carbon ditelluride (Cmce, No. 64) by CCSD(T) on pairs of molecules (with Hartree-Fock, MP2 and D4 for the rest) -> CCSD(T) lattice energy 96.6 kJ/mol